O hopping along Si⁰-Si²⁺-O at a Si(001)/SiO2 interface, model B (entry 35: Si-Si 2.42 Å, Si-O-Si 145°) with charge +1 by PET-MAD (a learned potential) -> formation energy relative to the equally charged host, with the atom's chemical potential taken in crystalline Si -1.59 eV, E$_m$ 6.23 eV